First-principles data

GeHf₂NiSi in C2/m, no. 12 by r²SCAN -> colour CIELAB (L*) 76, colour CIELAB (a*) -1, colour CIELAB (b*) 6, colour CIELAB (C*) 6
Yb(NH2)2 in I41/amd by r²SCAN -> colour CIELAB (L*) 40, colour CIELAB (a*) -3, colour CIELAB (b*) 13, colour CIELAB (C*) 13
Zr2Pd3Si4 in Cmce by r²SCAN -> colour CIELAB (L*) 75, colour CIELAB (a*) -1, colour CIELAB (b*) 3, colour CIELAB (C*) 3
LaMg₁₁Zn in C2/m, no. 12 by r²SCAN -> colour CIELAB (L*) 90, colour CIELAB (a*) 2, colour CIELAB (b*) 1, colour CIELAB (C*) 2
hexagonal PZr by r²SCAN -> colour CIELAB (L*) 76, colour CIELAB (a*) 0.00, colour CIELAB (b*) 10, colour CIELAB (C*) 10
Al₃Au₄Ba₂Mg in P4̄m2, no. 115 by r²SCAN -> colour CIELAB (L*) 84, colour CIELAB (a*) -2, colour CIELAB (b*) 2, colour CIELAB (C*) 3
RhIrCu in P4/nmm by r²SCAN -> colour CIELAB (L*) 89, colour CIELAB (a*) 0.00, colour CIELAB (b*) 3, colour CIELAB (C*) 3
Y2RuGaC in P4/mmm by r²SCAN -> colour CIELAB (L*) 78, colour CIELAB (a*) 4, colour CIELAB (b*) -5, colour CIELAB (C*) 7
Ga₃Ir₂La₂ in C2/m, no. 12 by r²SCAN -> colour CIELAB (L*) 75, colour CIELAB (a*) 2, colour CIELAB (b*) 3, colour CIELAB (C*) 4
Al₃C₆Hf₄ in P6₃/mmc, no. 194 by r²SCAN -> colour CIELAB (L*) 64, colour CIELAB (a*) -9, colour CIELAB (b*) -5, colour CIELAB (C*) 10
CrNPtV₂ in P4/mmm, no. 123 by r²SCAN -> colour CIELAB (L*) 79, colour CIELAB (a*) 0.00, colour CIELAB (b*) 5, colour CIELAB (C*) 5
AlGa₃La₂Ni₄ in P4̄m2, no. 115 by r²SCAN -> colour CIELAB (L*) 80, colour CIELAB (a*) 1, colour CIELAB (b*) 7, colour CIELAB (C*) 7
BCoNi₂ in Cmcm, no. 63 by r²SCAN -> colour CIELAB (L*) 80, colour CIELAB (a*) 4, colour CIELAB (b*) 7, colour CIELAB (C*) 8
AlHf₂Ir₃ in P6₃/mmc, no. 194 by r²SCAN -> colour CIELAB (L*) 78, colour CIELAB (a*) 4, colour CIELAB (b*) 1, colour CIELAB (C*) 4
Pt₂YZn₂ in I4/mmm, no. 139 by r²SCAN -> colour CIELAB (L*) 79, colour CIELAB (a*) 3, colour CIELAB (b*) 6, colour CIELAB (C*) 7
HfPV in Pnma, no. 62 by r²SCAN -> colour CIELAB (L*) 77, colour CIELAB (a*) -1, colour CIELAB (b*) 3, colour CIELAB (C*) 3
Ca₃Mg₂Pd₃ in P6₃/mcm, no. 193 by r²SCAN -> colour CIELAB (L*) 86, colour CIELAB (a*) 0.00, colour CIELAB (b*) 19, colour CIELAB (C*) 19
Al₂GaTi₃ in Cmmm, no. 65 by r²SCAN -> colour CIELAB (L*) 75, colour CIELAB (a*) 0.00, colour CIELAB (b*) 0.00, colour CIELAB (C*) 1
RhS₆Ta₂ in C2/m, no. 12 by r2SCAN+rVV10 -> colour CIELAB (L*) 64, colour CIELAB (a*) -1, colour CIELAB (b*) 1, colour CIELAB (C*) 1
La₂SnZn in P4/mmm, no. 123 by r²SCAN -> colour CIELAB (L*) 80, colour CIELAB (a*) 3, colour CIELAB (b*) 4, colour CIELAB (C*) 4
Br₅Li₂Pd in Cmcm, no. 63 by r2SCAN+rVV10 -> colour CIELAB (L*) 60, colour CIELAB (a*) 10, colour CIELAB (b*) 8, colour CIELAB (C*) 13
B₂C₂Lu in P4/mbm, no. 127 by r²SCAN -> colour CIELAB (L*) 63, colour CIELAB (a*) 13, colour CIELAB (b*) 15, colour CIELAB (C*) 20
Sc4Ir2Si in R-3m by r²SCAN -> colour CIELAB (L*) 74, colour CIELAB (a*) -2, colour CIELAB (b*) 6, colour CIELAB (C*) 7
Ge₄Pt₃ScSr₂ in P4̄m2, no. 115 by r²SCAN -> colour CIELAB (L*) 77, colour CIELAB (a*) -2, colour CIELAB (b*) 1, colour CIELAB (C*) 2